Simulation summary

formula & case & method & remark & result \\
\hline
silanol-terminated SiO2 (α-cristobalite, (101) face) with 4.9 single ≡Si–OH sites per nm² & surface O atom (bonded to H and Si, and to Zn of the adsorbate; donating an H bond to O; level with the adsorbate-free surface's top heavy atom) beside the adsorbed product of the step O-ZnMe* + O3 → O-Zn(OOOMe)* (earlier: ZnMe2 binds at O-H and loses Me as CH4), 0.61 nm⁻² coverage & r²SCAN ΔSCF on r²SCAN+rVV10 geometries & its lab check passed, but had no case like this; the product may have lower forms & O 1s binding energy (referenced to the vacuum level of the adsorbate-free surface, calibrated to one measured line) 539.40 eV; binding energy offset of the oxygen 1s photoemission peak from the substrate's own peak 1.43 eV; initial-state O 1s chemical shift referenced to the substrate signal 1.21 eV; O 1s XPS shift due to final-state effects, measured from the substrate's own peak 0.22 eV \\
hydroxylated (-111) surface of monoclinic ZrO2 with 4.5 bridging OH groups per nm² & surface O atom (bonded to 2 Zr; accepting an H bond from N; 0.4 Å below the adsorbate-free surface's top heavy atom) beside reacted Hf(NEt2)4 (turned into C16H41HfN4 (with H from the slab, on O)), 0.56 nm⁻² coverage & HSE06 ΔSCF on r²SCAN+rVV10 geometries & its lab check passed, but had no case like this; other products may be lower & O 1s binding energy (referenced to the vacuum level of the adsorbate-free surface, calibrated to one measured line) 533.52 eV; binding energy offset of the oxygen 1s photoemission peak from the substrate's own peak -1.12 eV \\
hydroxylated (-111) surface of monoclinic HfO2 (2.3 terminal OH/nm², 2.3 bridging OH/nm², 2.3 H2O/nm²) & O atom (bonded to Mo, and to Hf of the surface) of intact adsorbed MoO2Cl2, 0.76 nm⁻² coverage & r²SCAN ΔSCF on r²SCAN+rVV10 geometries & its lab check passed, but had no case like this; a bond of the surface opens & O 1s binding energy (referenced to the vacuum level of the adsorbate-free surface, calibrated to one measured line) 535.73 eV; binding energy offset of the oxygen 1s photoemission peak from the substrate's own peak 0.99 eV; initial-state O 1s chemical shift referenced to the substrate signal 1.37 eV; O 1s XPS shift due to final-state effects, measured from the substrate's own peak -0.38 eV \\